Computed values

When the reaction O-H* + ZnMe2 → O-ZnMe* + CH4 (first ligand exchange) on hydroxylated β-Ga2O3(010), with 5.8 terminal OH and 5.8 bridging OH per nm² (1.37 nm² cell) is calculated with r2SCAN+rVV10 (remark: this method missed its lab check on barriers), the activation energy from the adsorbed state is 0.33 eV, the saddle-point energy relative to the separated reactants is -0.47 eV, the reverse reaction barrier relative to the adsorbed product state is 1.69 eV and the Ea,overall incl. desorption (largest energy increase from any state to a later one) is 0.33 eV.

We ran r2SCAN+rVV10 on the reaction TiCl4 → TiCl3* + Cl* (dissociative adsorption) on bare Rh(111) surface (0.99 nm² surface cell) (remark: this method missed its lab check on barriers; r2SCAN+rVV10's magnetism here may be an artefact) and found that its activation energy from the adsorbed state is 0.19 eV, its saddle-point energy relative to the separated reactants is -2.77 eV, its reverse barrier is 0.23 eV and its Ea,overall (largest energy increase from any state to a later one) is 0.19 eV.

We ran rev-vdW-DF2//r2SCAN+rVV10 on the reaction OH* + toluidine → C7H8N* + H2O (toluidine = p-toluidine) on amorphous HfO2 with 6.7 OH/nm² (1.19 nm² supercell) (remark: r2SCAN+rVV10 missed its lab check on barriers; one patch of a glass that a learned potential made) and found that its activation barrier from the adsorbed state is 1.05 eV and its ETS − E(separated reactants) is -0.25 eV.

We ran rev-vdW-DF2 on r2SCAN+rVV10 geometries on the reaction Si-O + H2O → Si-OH + H-O of one molecule with one Si-O bond in non-crystalline SiO2 of normal mass density from a bond-switching simulation (at the bond with the lowest-energy activated complex found) (remark: barely checked against measurements; the glass is a bond-switching model; probably about 0.2 eV too low, to judge by coupled cluster on molecules; the attacked bond doesn't fully break) and found that its activation energy relative to the molecule's lowest-energy state next to the bond is 0.84 eV.

When the etch step (*N)3SiF + HF(g) → (*N)2SiF2 + *NH (HF breaking the Si-N back bond) on a-Si3N4 (NH2 areal density = 4.3 nm⁻², NH areal density = 4.3 nm⁻²) (site: Si, initial bonds: F 1.60 Å, N 1.73 Å, N 1.76 Å, N 1.78 Å, bond broken: 1.78 Å, cell area: 1.16 nm²) is calculated with rev-vdW-DF2//r2SCAN+rVV10 (remark: r2SCAN+rVV10 missed its lab check on barriers; its edge-sharing tetrahedra may be unusually reactive; one patch of a glass that a learned potential made; one site of one small amorphous model; the surface is metastable, as it has a lower form), the activation energy from the adsorbed state is 1.15 eV, the relative TS energy (separated reactants = 0) is 0.41 eV and the reverse barrier is 2.24 eV.

When the reaction SiH2Br2(g) → SiH2Br* + Br* (dissociative adsorption) at the two atoms of one dimer (bare Si and bare Si) on otherwise chlorine-terminated Si(001)-2×1 surface (2.36 nm² supercell) is calculated with HSE06-D3(BJ)//r2SCAN+rVV10 (remark: r2SCAN+rVV10 missed its lab check on barriers), the activation energy from the adsorbed state is 0.08 eV, the relative energy of the TS (separated reactants = 0) is -0.92 eV and the reverse barrier is 1.72 eV.

When the etch step *AlF2 + *F → AlF3(g) (the Al is an adatom, and takes F from the terrace) on Al(111) with 3.6 F/nm² on the terrace (1.10 nm² surface cell) is calculated with r2SCAN+rVV10 (remark: not checked against measurements; a higher saddle may lie on the way), the E_act is 0.19 eV, the activation energy of the reverse reaction, measured from the adsorbed products is 0.44 eV and the Ea,overall (largest rise from any state to a later one, incl. desorption) is 0.96 eV.

We ran r2SCAN+rVV10 on the reaction CH3* + H* → CH4(g) (recombinative desorption) at two bonded surface atoms (Si-CH3 and Ge-H) on otherwise H-covered Si(110) (1.25 nm² cell) (remark: this method missed its lab check on barriers; a higher saddle may lie on the way) and found that its E_act is 2.62 eV and its reverse reaction barrier relative to the adsorbed product state is 1.25 eV.

We ran optB88-vdW//r2SCAN+rVV10 on the reaction N-H* + HfI4 → N-HfI3* + HI on (3 NH2 + 1 NH3) per 4 top Al atoms on AlN(0001) (1.00 nm² supercell) (remark: r2SCAN+rVV10 missed its lab check on barriers; the polar slab has an unscreened field) and found that its activation barrier from the adsorbed state is 0.49 eV and its ETS − E(separated reactants) is -1.06 eV.

We ran ωB97M-V//r2SCAN+rVV10 on the reaction OH* + BuSH → SBu* + H2O (BuSH = butanethiol) on amorphous Si2N2O surface terminated with 1.7 NH2, 3.4 OH and 3.4 NH groups per nm² (1.18 nm² supercell) (remark: r2SCAN+rVV10 missed its lab check on barriers; its edge-sharing tetrahedra may be unusually reactive; one patch of a glass that a learned potential made; the slab has a lower form) and found that its activation barrier from the adsorbed state is 1.57 eV and its ETS − E(separated reactants) is 0.84 eV.

We ran optB88-vdW//r2SCAN+rVV10 on the reaction C6H13* → C6H12 + H* at a full inhibitor layer of hexanethiol (bound by HexSH → C6H13* + S* + ½ H2; 2.6 per nm²) on bare Mo(110) surface (1.54 nm² supercell) (remark: r2SCAN+rVV10 missed its lab check on layers' densities and losses) and found that its ΔE‡ is 0.34 eV, its reaction energy ΔE, products in the adsorbed state is 0.06 eV, its reaction energy with products at infinite separation is 1.28 eV and its byproduct desorption energy, E_des is 1.22 eV.

When the reaction Ge-H* + SiMe3(NMe2) → Ge-NMe2* + SiHMe3 (ligand's swap with surface hydrogen) on Ge(100)-(2×1), with one H on each dimer atom (1.28 nm² cell) is calculated with r2SCAN+rVV10 (remark: not checked against measurements), the activation energy from the adsorbed state is 1.54 eV, the saddle-point energy relative to the separated reactants is 1.08 eV, the reverse reaction barrier relative to the adsorbed product state is 1.02 eV and the Ea,overall incl. desorption (largest energy increase from any state to a later one) is 1.54 eV.